DFT (r2SCAN) run on IrIn6 in No. 123, pressurized to 2 GPa (remark: doubtful) finished: electronic density of states near the Fermi level (within about 0.2 eV) = 0.456 states/eV per atom
r2SCAN+SOC run on Hf2Ge in No. 140, uniaxial strain ε = +3% along [100] (remark: doubtful) finished: electronic density of states near the Fermi level (within about 0.2 eV) = 0.311 states/eV per atom